Simulation summary

crystal  symmetry  method  remark  net magnetization [μB per atom]
LaCoSi2  Cmcm, no. 63  r2SCAN  the magnetic order is undecided  0.0